compound, system, method, remark, energy of the pre-reaction complex relative to the gas-phase molecule and the bare glass [eV]
amorphous carbon-doped silicon oxide (SiCOH) with a methyl/Si molar ratio of unity (represented by Si22C22O33H66), "reaction Si-CH3 + HBr → Si-Br + CH4 of one molecule with one Si-CH3 bond, one typical bond, r = 1.84 Å, θ(Si–C–X) = 109°/112°/112°, nearest neighbors of attacked Si: 3 O and 1 C, of leaving C: 3 H and 1 Si", r²SCAN+rVV10, not checked against measurements; the glass is a bond-switching model, -0.48
phosphosilicate glass with one P to eight Si (modelled as Si32P4O74), "reaction P=O + HCl → P(Cl)-OH of one molecule with one P=O bond, at one 1.45 Å bond picked for a low transition state, with the attacked P bonded to 4 O, and the double bond's O to 1 P", r²SCAN on r²SCAN+rVV10 geometries, not checked against measurements; the glass is a bond-switching model, -0.09
"SiO2 (amorphous, densified)", "reaction Si-O + HCl → Si-Cl + H-O of one molecule with one Si-O bond, a single typical 1.63 Å bond between the attacked Si (bound to 4 O) and the leaving O (bound to 2 Si, bond angle 124°)", PBE0-D3(BJ) on r²SCAN+rVV10 geometries, not checked against measurements; the glass is a bond-switching model, 1.39
OSG (SiCOH) with a Si-CH2-Si to Si-O-Si ratio of 1:3 (Si32C16O48H32 cell), "reaction Si-C + HBr → Si-Br + H-C of one molecule with one Si-C bond, one typical bond, r = 1.84 Å, θ(Si–C–X) = 110°/110°/110°, nearest neighbors of attacked Si: 3 O and 1 C, of leaving C: 2 H and 2 Si", r²SCAN+rVV10, not checked against measurements; the glass is a bond-switching model, -0.51
amorphous Hf2Si2O5N2, "reaction Si-O + NH3 → Si-NH2 + H-O of one molecule with one Si-O bond, at one 1.59 Å bond picked for a low transition state, with the attacked Si bonded to 3 O and 1 N, and the leaving O to 1 Si and 1 Hf at an angle of 132° to the bond", r²SCAN+rVV10, not checked against measurements; a learned potential made the glass; other bonds change too; the search is unsure in glasses with a metal, -1.48